DFT results

CaBi2TeO8 [Cmmm]; HSE06; theoretical E_g 0.0 eV
Ag9AlS6 [P1]; HSE06; theoretical E_g 1.0 eV
CuMgInTe3 [Cm]; HSE06; theoretical E_g 1.4 eV
FrCmSe4 [P4/nbm]; HSE06; theoretical E_g 1.4 eV
K3Na3CuBr8 [C2/m]; HSE06; theoretical E_g 1.9 eV
Rb3GdI6 [C2]; HSE06; theoretical E_g 4.3 eV
C4H8Li2O8 [P-1]; HSE06; theoretical E_g 6.5 eV
Ce2AcPt4 [Immm]; r²SCAN; theoretical E_g 0.0 eV
Cs3NdNb2O8 [P-3m1]; r²SCAN (remark: 4f levels left out); theoretical E_g 4.8 eV
C6H10ClN3 [C2/c]; r2SCAN+rVV10; theoretical E_g 3.2 eV
SrCu5Au7 [Imm2]; HSE06; theoretical E_g 0.0 eV
Na3TiP3O9N [P1]; HSE06; theoretical E_g 3.1 eV